First-principles data

elementary step cyclo[CCCH$_2$CH$_2$CHCHCH$_2$CH$_2$]* → cyclo[CCCH$_2$CH$_2$CCHCH$_2$CH$_2$]* + H* on the Ir(100) surface | r²SCAN+rVV10//rev-vdW-DF2 (remark: not checked against measurements) | ΔE$_{rxn}$ (species adsorbed separately): -0.63 eV
reaction Rh(C2H4)2(acac)* → Rh(CH3C(O)CHC(CH2)O)(C2H4)2* + H* on Rh(111) precovered with 15.9 Si per nm², 1.57 nm² cell, acac: acetylacetonate | r²SCAN+rVV10//rev-vdW-DF2 (remark: this method puts whole depositions too far uphill; the slab's lower magnetic state isn't used) | ΔE$_{rxn}$ (species adsorbed separately): -1.85 eV
otherwise passivated Si(110):H surface, reaction SnH3* + H* → SnH2* + H2(g) (elimination from an adsorbed fragment; the group's H leaves with the other site's H) at two bonded surface atoms (Si-SnH3 and Si-H), lateral cell size 1.25 nm² | rev-vdW-DF2//r²SCAN+rVV10 (remark: not checked against measurements) | best-site reaction energy to the separated products: 1.22 eV